DFT results

[DFT-PBEsol] AgIn2Sn2 (Fmm2), at 4 GPa: unit-cell edge length a = 3.494 Å, b-axis length = 5.189 Å, c = 24.90 Å, density = 8.457 g/cm³, mean distance to the closest neighbouring atom = 2.953 Å, shortest center-to-vertex distance in the Ag coordination polyhedron = 2.822 Å
[MACE-MPA-0 (machine-learned potential)] InLiS (P4/mmm): isotropic shear modulus μ (Hill approximation) = 9.31 GPa, Young's modulus (Voigt–Reuss–Hill average) = 24.97 GPa, elastic stiffness coefficient c11 = 43.52 GPa, elastic stiffness coefficient c12 = 18.83 GPa, elastic stiffness coefficient c13 = 3.54 GPa, elastic stiffness coefficient c33 = 104.3 GPa
[PET-OMat-S+D3(BJ) (machine-learned potential)] HfTiS4 (P-3m1), -2% biaxial strain in the (0001) plane: E(ε) − E(0) = 7.849 meV per atom, average of the two in-plane principal stresses (tension taken as positive) = -3.200 GPa
[rev-vdW-DF2] Sn8C7Ge (P3m1): unit-cell edge length a = 3.633 Å, c = 24.57 Å, density = 6.539 g/cm³, mean distance to the closest neighbouring atom = 2.227 Å, shortest center-to-vertex distance in the C coordination polyhedron = 2.197 Å, longest C bond length in the first coordination shell = 2.220 Å
[PBE+D3(BJ)] CaMgCl4 (P2/m): density = 2.296 g/cm³, mean distance to the closest neighbouring atom = 2.561 Å
[PET-OMat-S (machine-learned potential)] Sn2ScKO6 (Pmm2), +0.75% (010) biaxial strain: V/N = 14.2 Å^3/atom
[DFT-PBEsol] La4Zr3O12 (R-3), +3% shear strain between [11-20] and [0001]: electron effective mass m* = 1.63 m₀
[SevenNet-l3i5 (machine-learned potential)] Y3CCl5 (P-62m): V/N = 25.2 Å^3/atom
[DFT-PBEsol] Zn5MgSe3Te3 (P3m1): ΔH_f = -0.56 eV atom⁻¹
[PBE+D3(BJ)] ZnPbI4 (R-3m) (remark: without LO-TO splitting): maximum zone-center phonon frequency (no LO-TO splitting) = 153 cm^-1
[DFT-PBE] NbTi3N4 (Pm-3m): bulk modulus K = 285 GPa
[DFT-r2SCAN] CuAgLi4As2 (R3m): hole effective mass m_h* harmonically averaged over directions = 0.131 m₀